Simulation summary

wurtzite aluminum nitride, hydrogen interstitial, total magnetic moment 0 μB for q = +1 and 1 μB for q = 0, metastable configuration at q = +1 by HSE06 + one-dimensional multiphonon theory (remark: one charge is never the lowest (negative U); the carrier changes its orbital on the way; one vibration describes it poorly; such values missed their lab check badly, and real capture can be far faster) -> hole capture cross-section σp at 300 K via direct multiphonon emission, defect charge q = 0 before capture 2.9e-17 cm², hole capture cross-section σp at 150 K via direct multiphonon emission, defect charge q = 0 before capture 3.6e-17 cm², hole capture cross-section σp at 450 K via direct multiphonon emission, defect charge q = 0 before capture 3e-17 cm², Cp (300 K, direct multiphonon capture, defect charge q = 0 before capture) 2.7e-10 cm³/s, activation energy of the hole capture cross section near 300 K for charge state 0 0.00 eV
bare tungsten(110), HfCl4 adsorbed on a full inhibitor layer of benzotriazole (bound by benzotriazole → C6H5N3*; 2.0 per nm²), less one molecule per cell,, 1.48 nm² surface unit cell, gas-phase pressure of 10 Pa by transition-state theory on optB88-vdW//r2SCAN+rVV10 (remark: not checked against measurements; with estimated vibrations) -> log10 θeq of the intact molecule at 250 °C, neglecting reactions 0.0
an adlayer of CN on Co/Si-terminated CoSi(100), 1.17 nm² cell by r2SCAN+rVV10//rev-vdW-DF2 (remark: not checked against measurements; the slab's lower magnetic state isn't used) -> average formation energy per adsorbate at a coverage of 0.9 nm⁻², relative to gas-phase CH4, NH3 and H2 2.48 eV, average formation energy per adsorbate at a coverage of 5.1 nm⁻², relative to gas-phase CH4, NH3 and H2 2.64 eV, average formation energy per adsorbate at a coverage of 6.8 nm⁻², relative to gas-phase CH4, NH3 and H2 2.68 eV
dissociation of WCl5(AsH3) into WCl4(AsH3) and Cl in the gas phase by ωB97M-V//ωB97X-D3(BJ) (remark: not checked against measurements) -> ΔE_diss(0 K) 2.51 eV
hydroxylated α-cristobalite SiO2(101) with 4.9 single silanols per nm², reaction O-AlMeCl* + NH3 → O-AlCl(NH2)* + CH4 (co-reactant's ligand exchange; following O-H* + AlMe2Cl → O-AlMeCl* + CH4; the grafted Al is bonded to one O and one OH of the surface), slab model with a 1.63 nm² lateral cell by rev-vdW-DF2//r2SCAN+rVV10 (remark: not checked against measurements) -> adsorption energy prior to reaction, negative for binding -1.18 eV, energy of reaction between isolated reactants and isolated products -0.81 eV, reaction energy ΔE, separated reactants → separated products, at the most favorable site found -1.04 eV, reaction energy from separated reactants to adsorbed products, before desorption -0.96 eV, E_des of the gaseous product 0.15 eV
an isolated pair of neutral Ga and Xe atoms, lowest electronic state found, spin-unrestricted by scalar-relativistic r2SCAN -> net number of unpaired electrons at 0.3 Å 1, net number of unpaired electrons at 0.35 Å 1, net number of unpaired electrons at 0.4 Å 1, net number of unpaired electrons at 0.45 Å 5, net number of unpaired electrons at 0.5 Å 3, net number of unpaired electrons at 0.6 Å 3
cubic yttrium oxide (Ia-3, No. 206), silicon-vacancy pair (Si_Y–V_O), lowest-energy configuration for each charge state by DD-r2SCAN (remark: its two charges lie on unlike sites or axes; not checked against measurements) -> trap level Et − Ev (+1/+2) 4.85 eV, dε(+2/+1)/dP, referenced to the VBM 24 meV/GPa, linear pressure coefficient of E_CBM − ε(+2/+1) 5 meV/GPa
lutetium monosilicide (Cmcm, No. 63), r2SCAN-optimized geometry with lattice parameters c < a < b by HSE06 -> areal ballistic conductance for transport normal to the (111) plane 0.571 ×10¹⁵ S/m²
a single Cu adatom on Ru(0001) with Sb in a quarter of its top layer by transition-state theory on PBEsol (remark: not checked against measurements; the added element's arrangement is assumed) -> site-to-site jump frequency per path along the easiest direction at 25 °C 400 s⁻¹, site-to-site jump frequency per path along the easiest direction at 100 °C 37000 s⁻¹, site-to-site jump frequency per path along the easiest direction at 250 °C 6.5e+06 s⁻¹, site-to-site jump frequency per path along the easiest direction at 400 °C 1.1e+08 s⁻¹
bare anatase TiO2 (101) slab, reaction Hf(NMe2)4 → Hf(NMe2)3* + NMe2* (dissociative adsorption), slab model with a 1.16 nm² lateral cell by RPBE//r2SCAN+rVV10 (remark: r2SCAN+rVV10 missed its lab check on barriers; a higher saddle may lie on the way; a lower path may exist; crowded by its periodic images) -> Ea from the adsorbed state 0.23 eV, energy of the transition state above the separated reactants 0.72 eV, barrier for the reverse reaction 0.10 eV, overall reaction barrier, maximum energy rise from any state to a subsequent state 0.72 eV
gas-phase reaction GeCl3(OSiH3) → GeCl3 + OSiH3 by ωB97M-V//PBE0-D3(BJ) (remark: not checked against measurements) -> bond dissociation enthalpy at 298 K 415.5 kJ mol⁻¹, Gibbs free energy of reaction at 298 K and 1 bar 368 kJ mol⁻¹, Gibbs free energy of reaction at 500 K and 1 bar 334 kJ mol⁻¹, Gibbs free energy of reaction at 700 K and 1 bar 299 kJ mol⁻¹
cubic titanium trifluoride by optB88-vdW//rev-vdW-DF2 (remark: not checked against measurements; open d shells are described poorly without a U) -> free energy of formation at 200 °C from solid titanium and F2 gas at 1 bar, with harmonic phonons -3.212 eV per atom, free energy of formation at 300 °C from solid titanium and F2 gas at 1 bar, with harmonic phonons -3.153 eV per atom, free energy of formation at 400 °C from solid titanium and F2 gas at 1 bar, with harmonic phonons -3.094 eV per atom
ferroelectric orthorhombic hafnium oxide, yttrium on the hafnium site, lowest-energy configuration for each charge state by r2SCAN (remark: not checked against measurements) -> lowest principal value of the elastic dipole tensor for q = -1, EF = E_VBM (positive = expansive) 7.4 eV, middle eigenvalue of the elastic dipole tensor, charge state -1, EF at the valence band maximum (positive for lattice expansion) 10.2 eV, P_max(q = -1, EF = E_VBM), largest eigenvalue of the elastic dipole tensor (positive = expansion) 13.6 eV
rutile TiO2, (101) film strained 50% of the way to the lattice of MoO2, space group P1 by HSE06 on r2SCAN+rVV10 geometries (remark: not checked against measurements; its symmetry isn't settled) -> calculated VBM–CBM gap 3.47 eV
β-Si3N4(0001) with 6.0 OH and 6.0 NH per nm², reaction O-H* + Ru(tmm)(CO)3 → O-Ru(CO)3(tmm·H)* (Ru(tmm)(CO)3 = tricarbonyl(trimethylenemethane)ruthenium), 1.50 nm² cell, gas at 10 Pa by transition-state theory on ωB97M-V//r2SCAN+rVV10 (remark: r2SCAN+rVV10 missed its lab check on sticking probabilities; a lower path may exist; the slab has a lower form) -> Arrhenius activation energy at 250 °C, relative to the adsorbed state 1.43 eV, log10(k/s⁻¹) from the adsorbed state at 250 °C -1.1, log10 of the backward rate constant (s⁻¹) at 250 °C 0.2, log10 of the forward rate per site in s⁻¹ at 250 °C, ignoring the reverse reaction -8.5
the reaction AlH(Me-amd)* → Al(Me-amd)* + H* on Rh(111), Me-amd: N,N'-dimethylacetamidinate by r2SCAN+rVV10//rev-vdW-DF2 (remark: this method puts whole depositions too far uphill; the slab's lower magnetic state isn't used) -> reaction energy relative to isolated adsorbed species, without coadsorbate interactions 0.02 eV